{"formula": "GeSrW₄", "sg": "P-6m2", "xc": "r2SCAN meta-GGA", "density [g/cm³]": 12.71, "energy above competing phases [meV/atom]": 872, "cohesive energy [eV/atom]": 5.63, "states at Fermi level [per eV per atom]": 0.91}
{"formula": "ZnBeMo2N4", "sg": "P3m1", "xc": "r2SCAN meta-GGA", "density [g/cm³]": 6.96, "energy above competing phases [meV/atom]": 20, "cohesive energy [eV/atom]": 5.12}